Calculated properties

Calculations on AlZnIrLa in R3m with r²SCAN yield an absorptive part of the interband relative permittivity at 3 eV of 11 and an absorptive part of the interband relative permittivity at 5 eV of 8.5.
With r²SCAN, we obtain for Rh$_{4}$Cr in I4/m a Cr 3d partial density of states at the Fermi level per eV per Cr atom of 0.79 and a Rh 4d partial density of states at the Fermi level per eV per Rh atom of 0.87.
Calculations on tetragonal Fe2DySi2 in I4/mmm with r²SCAN yield an average volume per atom of 15.5 A^3/atom.
Calculations on C$_{13}$H$_{11}$Cl$_{3}$O$_{2}$S$_{4}$Zn in P$\bar{1}$ with r2SCAN+rVV10 yield an average Zn Bader charge of 1.11 e, an average H Bader charge of 0.09 e, an average C Bader charge of 0.04 e, an average O Bader charge of -1.24 e, an average S Bader charge of 0.10 e and an average Cl Bader charge of -0.20 e.
Calculations on Y$_{3}$CeK$_{4}$Se$_{8}$ in R$\bar{3}$m with r2SCAN+rVV10 yield a m(Ce) of 1.01 Bohr magnetons.
Calculations on AuPt$_{2}$La$_{6}$N in P2$_{1}$/c with r²SCAN yield a mean Bader basin volume V$_{Bader}$ of La of 26.3 Å^3, a mean Bader basin volume V$_{Bader}$ of Pt of 36.2 Å^3, a mean Bader basin volume V$_{Bader}$ of Au of 33.9 Å^3 and a mean Bader basin volume V$_{Bader}$ of N of 15.8 Å^3.
Calculations on BiIn$_{2}$Pd$_{2}$ in P4/mbm with r²SCAN yield a 450 nm reflectance of 67 %, a 550 nm reflectance of 73 %, a 633 nm reflectance of 72 % and a 650 nm reflectance of 72 %.
Calculations on Al$_{3}$GaIrCa in Pmma with r²SCAN yield a DOS(E$_{F}$) (with SOC) of 0.26 per eV per atom.
With r2SCAN+rVV10, we obtain for SmNdGeBr$_{2}$ in P3m1 an effective mass of electrons of 0.29 m_e.
With r2SCAN+U, we obtain for CoRbF$_{3}$ in Cmcm a mean Bader basin volume V$_{Bader}$ of Rb of 22.9 Å^3, a mean Bader basin volume V$_{Bader}$ of Co of 9.0 Å^3 and a mean Bader basin volume V$_{Bader}$ of F of 13.7 Å^3.
With r²SCAN, we obtain for SnIn$_{2}$La in P4/mmm a ħω_p of 6.43 eV, a square root of the mean-square Fermi velocity of 9.24 ×10⁵ m/s, a bulk resistivity × electron mean free path of 12.0 ×10⁻¹⁶ Ω m², a minimum plasma energy ħω_p of 6.24 eV, a Drude plasma energy (maximum over directions) of 6.77 eV and a ρ$_{0λ}$ along the best axis of 11.1 ×10⁻¹⁶ Ω m².
Calculations on Mn2HfF8 in C2/m with HSE yield a computed band gap of 5.81 eV.
Calculations on monoclinic CdCaRb2Br6 in P2_1/c with HSE yield a computed band gap of 4.56 eV.
With r²SCAN, we obtain for Ga$_{2}$InPdSc$_{4}$ in R$\bar{3}$m an average Sc Bader charge of 1.46 e, an average Pd Bader charge of -1.83 e, an average In Bader charge of -1.27 e and an average Ga Bader charge of -1.37 e.
Calculations on Pd5BiSb in P4/mmm with r²SCAN yield a computed band-gap energy (incl. SOC) of 0.00 eV.
Calculations on GdCsTe$_{2}$ in R$\bar{3}$m with r2SCAN+rVV10 yield an electron DOS mass m$_{de}$ of 0.95 m_e, a conduction-band effective DOS at 300 K of 2.3e+19 cm^-3, an energy offset of the next same-spin conduction band of 0.20 eV, an effective mass of holes of 0.62 m_e, a density-of-states mass m$_{d}$* for holes of 1.2 m_e and an effective valence band density of states (300 K) of 3.2e+19 cm^-3.
With r²SCAN, we obtain for In$_{2}$Zr$_{2}$Hf$_{3}$ in C2/m a bulk modulus B of 105 GPa.
With r²SCAN, we obtain for SrPd3Ge2 in Imma a mean Bader basin volume V$_{Bader}$ of Sr of 18.8 Å^3, a mean Bader basin volume V$_{Bader}$ of Pd of 20.2 Å^3 and a mean Bader basin volume V$_{Bader}$ of Ge of 16.3 Å^3.
Calculations on Ru$_{5}$MnSc$_{4}$ in P4/mmm with r²SCAN yield a maximum ρλ over the transport axes of 20.5 ×10⁻¹⁶ Ω m².
Calculations on In$_{4}$CuCoSc$_{2}$ in Amm2 with r²SCAN yield an absolute value of eQV_zz/h at the copper nucleus of 14.1 MHz and a highest Cu NQR frequency of 7.35 MHz.
Calculations on Pd$_{5}$Rh in P4/mmm with r²SCAN yield a 450 nm reflectance of 69 %, a 550 nm reflectance of 71 %, a 633 nm reflectance of 73 % and a 650 nm reflectance of 74 %.
With r²SCAN, we obtain for TaV4Ga3 in Immm an average Ta Bader charge of 0.40 e, an average V Bader charge of 0.43 e and an average Ga Bader charge of -0.70 e.
Calculations on C14H20MnN2O14 in P-1 with r2SCAN+U+rVV10 yield a hull distance of 263 meV per atom and a mass per unit volume of 1.76 g/cm^3.
Calculations on PdRu$_{2}$Nb in P4/mmm with r²SCAN yield an average Nb Bader charge of 1.39 e, an average Ru Bader charge of -0.38 e and an average Pd Bader charge of -0.63 e.